formula & space group & case & method & result & experiment \\
\hline
Sc4SiS3 & I4/mmm & P substituting for S (site 1 of 2), 1 in 12 & DFT-PBEsol & density of states within about 0.4 eV of the Fermi level 0.340 states/eV per atom & - \\
Pd$_{14}$InSb & No. 123 & In$_{Pd}^{0}$ center (site 4 of 5), cell size N$_{atoms}$ = 32 & DFT (r2SCAN) & mean outward shift of the defect site's first shell of neighbours 0.014 Å; largest shift of a host atom 0.018 Å & - \\
ZrCl2Br2 & P2/c & - & rev-vdW-DF2 & shear modulus (Hill average) 4.99 GPa; Young's modulus (Hill average) 13.18 GPa; Poisson's ratio (Hill average) 0.321 & - \\
Nb$_{3}$CAs & No. 63 & - & mBEEF & density of states within about 0.4 eV of the Fermi level 0.536 states/eV per atom & - \\
ZrTiNi$_{2}$Ge$_{2}$ & No. 160 & - & DFT (r2SCAN) & lattice constant a 4.055 Å; lattice constant c 19.95 Å; density 7.043 g/cm³; mean distance to the nearest neighbour 2.431 Å; shortest distance between two atoms 2.389 Å & - \\
HfNb$_{2}$VC$_{4}$(1 0 0) slab & No. 139 & slab thickness = 6.6 Å & MACE-MPA-0 (machine-learned potential) & surface energy 1.72 J/m² & - \\
K$_{3}$Au$_{3}$As$_{2}$ & No. 166 & Au$_{As}^{0}$ center, cell size N$_{atoms}$ = 32 & rMS-RPBEl & computed widest gap near the Fermi level 0.778 eV; computed gap between filled and empty levels 0.778 eV & - \\
Cs$_{2}$SnHg$_{2}$Te$_{4}$ & No. 12 & - & DFT-PBEsol & energy of formation -0.54 eV per atom & - \\
In2Ga2Te3S3 & Cm & - & DFT (LDA) & median energy of the optical transitions 3.744 eV & - \\
Nb4InTe4Se4 & F-43m & (001) surface, 16.5 Å film & DFT (r2SCAN) & work function 5.10 eV & - \\
ordered AlAs$_{0.5}$Sb$_{0.5}$ & No. 8 & V$_{Al}^{0}$ center (next to 1 Al, 2 As and 4 Sb), cell size N$_{atoms}$ = 32 & HSE12s & density of states within about 0.4 eV of the Fermi level 0.274 states/eV per atom & - \\
NiTi & No. 62 & - & HSEsol & computed band gap 0.00 eV & NiTi (austenite, Pm-3m): band gap 0 eV (metallic, no gap) \\